Computed values

## intermetallic CaMg2 [No. 194]
DFT-r2SCAN results
largest phonon frequency in the Brillouin zone: 286 cm⁻¹
phonon band center: 159 cm⁻¹
Debye temperature from the first moment of the phonon density of states: 305 K
max. phononic bandgap width: 0 cm⁻¹
energy of zero-point lattice vibrations: 29.5 meV per atom
isochoric specific heat capacity (298 K): 0.801 J g⁻¹ K⁻¹
experimental value: Debye temperature = 426 K (from elastic constants)

## Se2S [P1]
r2SCAN+rVV10 results
largest phonon frequency in the Brillouin zone: 366 cm⁻¹
highest Γ-point LO phonon wavenumber: 363 cm⁻¹

## Ga2TeSe4 [No. 87]
r2SCAN+rVV10 results
largest phonon frequency in the Brillouin zone: 296 cm⁻¹
phonon band center: 147 cm⁻¹
Debye temperature from the first moment of the phonon density of states: 282 K
max. phononic bandgap width: 14 cm⁻¹
energy of zero-point lattice vibrations: 27.3 meV per atom
isochoric specific heat capacity (298 K): 0.285 J g⁻¹ K⁻¹

## calcium yttrium arsenide Ca3YAs3 [No. 198]
DFT-r2SCAN results
largest phonon frequency in the Brillouin zone: 248 cm⁻¹
highest Γ-point LO phonon wavenumber: 246 cm⁻¹
phonon band center: 153 cm⁻¹
Debye temperature from the first moment of the phonon density of states: 294 K
max. phononic bandgap width: 0 cm⁻¹
energy of zero-point lattice vibrations: 28.5 meV per atom

## thallium iron selenide TlFeSe2 [No. 12]
r2SCAN+rVV10 results
largest phonon frequency in the Brillouin zone: 314 cm⁻¹
phonon band center: 127 cm⁻¹
Debye temperature from the first moment of the phonon density of states: 243 K
max. phononic bandgap width: 14 cm⁻¹
energy of zero-point lattice vibrations: 23.6 meV per atom
isochoric specific heat capacity (298 K): 0.228 J g⁻¹ K⁻¹

## Ag5AuF4 [Cm]
DFT-r2SCAN results
largest phonon frequency in the Brillouin zone: 347 cm⁻¹
highest Γ-point LO phonon wavenumber: 343 cm⁻¹
phonon band center: 155 cm⁻¹
Debye temperature from the first moment of the phonon density of states: 296 K
max. phononic bandgap width: 0 cm⁻¹
energy of zero-point lattice vibrations: 28.7 meV per atom

## thallium chromium fluoride TlCrF4 [No. 15]
r2SCAN+U results
largest phonon frequency in the Brillouin zone: 654 cm⁻¹
highest Γ-point LO phonon wavenumber: 642 cm⁻¹
phonon band center: 259 cm⁻¹
Debye temperature from the first moment of the phonon density of states: 498 K
max. phononic bandgap width: 0 cm⁻¹
energy of zero-point lattice vibrations: 48.2 meV per atom

## LiSr2Be(B2O5)(BO3) [No. 14]
DFT-r2SCAN results
largest phonon frequency in the Brillouin zone: 1498 cm⁻¹
highest Γ-point LO phonon wavenumber: 1498 cm⁻¹
phonon band center: 542 cm⁻¹
Debye temperature from the first moment of the phonon density of states: 1041 K
max. phononic bandgap width: 134 cm⁻¹
energy of zero-point lattice vibrations: 100.9 meV per atom

## Gd2CF2 [P-3m1]
DFT-r2SCAN results
largest phonon frequency in the Brillouin zone: 560 cm⁻¹
highest Γ-point LO phonon wavenumber: 553 cm⁻¹
phonon band center: 241 cm⁻¹
Debye temperature from the first moment of the phonon density of states: 462 K
max. phononic bandgap width: 0 cm⁻¹
energy of zero-point lattice vibrations: 44.8 meV per atom

## SrCu(SeO3)2 [C2/c]
DFT-r2SCAN results
largest phonon frequency in the Brillouin zone: 860 cm⁻¹
phonon band center: 341 cm⁻¹
Debye temperature from the first moment of the phonon density of states: 654 K
max. phononic bandgap width: 79 cm⁻¹
energy of zero-point lattice vibrations: 63.4 meV per atom
isochoric specific heat capacity (298 K): 0.476 J g⁻¹ K⁻¹

## GeSbS [No. 52]
r2SCAN+rVV10 results
largest phonon frequency in the Brillouin zone: 399 cm⁻¹
phonon band center: 180 cm⁻¹
Debye temperature from the first moment of the phonon density of states: 345 K
max. phononic bandgap width: 95 cm⁻¹
energy of zero-point lattice vibrations: 33.5 meV per atom
isochoric specific heat capacity (298 K): 0.304 J g⁻¹ K⁻¹

## cadmium rhodium oxide CdRh2O4 [No. 227]
DFT-r2SCAN results
largest phonon frequency in the Brillouin zone: 629 cm⁻¹
phonon band center: 374 cm⁻¹
Debye temperature from the first moment of the phonon density of states: 717 K
max. phononic bandgap width: 54 cm⁻¹
energy of zero-point lattice vibrations: 69.5 meV per atom
isochoric specific heat capacity (298 K): 0.341 J g⁻¹ K⁻¹

## potassium bismuth telluride K3BiTe3 [No. 198]
r2SCAN+rVV10 results
largest phonon frequency in the Brillouin zone: 155 cm⁻¹
highest Γ-point LO phonon wavenumber: 155 cm⁻¹
phonon band center: 90 cm⁻¹
Debye temperature from the first moment of the phonon density of states: 172 K
max. phononic bandgap width: 14 cm⁻¹
energy of zero-point lattice vibrations: 16.7 meV per atom

## scandium cobalt germanide ScCoGe [No. 62]
DFT-r2SCAN results
remark: may be too low, without LO-TO splitting
largest phonon frequency in the Brillouin zone: 304 cm⁻¹

## NaCo(SO4)F·2H2O [No. 11]
r2SCAN+U results
largest phonon frequency in the Brillouin zone: 3639 cm⁻¹
highest Γ-point LO phonon wavenumber: 3639 cm⁻¹
phonon band center: 787 cm⁻¹
Debye temperature from the first moment of the phonon density of states: 1509 K
max. phononic bandgap width: 1725 cm⁻¹
energy of zero-point lattice vibrations: 146.3 meV per atom

## La2RhCuAs2O2 [No. 115]
DFT-r2SCAN results
largest phonon frequency in the Brillouin zone: 498 cm⁻¹
phonon band center: 192 cm⁻¹
Debye temperature from the first moment of the phonon density of states: 368 K
max. phononic bandgap width: 22 cm⁻¹
energy of zero-point lattice vibrations: 35.7 meV per atom
isochoric specific heat capacity (298 K): 0.291 J g⁻¹ K⁻¹

## samarium thorium sulfide Sm2ThS5 [No. 62]
DFT-r2SCAN results
largest phonon frequency in the Brillouin zone: 351 cm⁻¹
highest Γ-point LO phonon wavenumber: 351 cm⁻¹
phonon band center: 181 cm⁻¹
Debye temperature from the first moment of the phonon density of states: 347 K
max. phononic bandgap width: 0 cm⁻¹
energy of zero-point lattice vibrations: 33.6 meV per atom

## PbS [Pnma]
r2SCAN+rVV10 results
largest phonon frequency in the Brillouin zone: 262 cm⁻¹
phonon band center: 125 cm⁻¹
Debye temperature from the first moment of the phonon density of states: 239 K
max. phononic bandgap width: 0 cm⁻¹
energy of zero-point lattice vibrations: 23.2 meV per atom
isochoric specific heat capacity (298 K): 0.200 J g⁻¹ K⁻¹
experimental value: PbS (cubic, Fm-3m): Debye temperature = 227 K (single crystal)

## VAsO4 [P21/c]
DFT-r2SCAN results
largest phonon frequency in the Brillouin zone: 981 cm⁻¹
highest Γ-point LO phonon wavenumber: 981 cm⁻¹
phonon band center: 412 cm⁻¹
Debye temperature from the first moment of the phonon density of states: 791 K
max. phononic bandgap width: 100 cm⁻¹
energy of zero-point lattice vibrations: 76.6 meV per atom

## Ca2N2F [No. 15]
DFT-r2SCAN results
largest phonon frequency in the Brillouin zone: 1248 cm⁻¹
phonon band center: 333 cm⁻¹
Debye temperature from the first moment of the phonon density of states: 638 K
max. phononic bandgap width: 606 cm⁻¹
energy of zero-point lattice vibrations: 61.9 meV per atom
isochoric specific heat capacity (298 K): 0.788 J g⁻¹ K⁻¹

## Mg2C3 [Pnnm]
DFT-r2SCAN results
largest phonon frequency in the Brillouin zone: 1853 cm⁻¹
highest Γ-point LO phonon wavenumber: 1853 cm⁻¹
phonon band center: 519 cm⁻¹
Debye temperature from the first moment of the phonon density of states: 995 K
max. phononic bandgap width: 540 cm⁻¹
energy of zero-point lattice vibrations: 96.5 meV per atom

## Sr2PdH4 [Pnma]
DFT-r2SCAN results
largest phonon frequency in the Brillouin zone: 1483 cm⁻¹
phonon band center: 497 cm⁻¹
Debye temperature from the first moment of the phonon density of states: 953 K
max. phononic bandgap width: 628 cm⁻¹
energy of zero-point lattice vibrations: 92.4 meV per atom
isochoric specific heat capacity (298 K): 0.409 J g⁻¹ K⁻¹

## Ba2SrSi6O12N2 [No. 147]
DFT-r2SCAN results
largest phonon frequency in the Brillouin zone: 1139 cm⁻¹
highest Γ-point LO phonon wavenumber: 1139 cm⁻¹
phonon band center: 483 cm⁻¹
Debye temperature from the first moment of the phonon density of states: 927 K
max. phononic bandgap width: 139 cm⁻¹
energy of zero-point lattice vibrations: 89.9 meV per atom

## intermetallic VFeRuAl [No. 216]
DFT-r2SCAN results
remark: may be too low, without LO-TO splitting
largest phonon frequency in the Brillouin zone: 430 cm⁻¹